| Compound | Space group | Theory | N(E) within ~0.4 eV of EF [states/eV per atom] |
|---|---|---|---|
| Ti2RuNiGe2 | Pmn21 | HSE06 | 0.474 |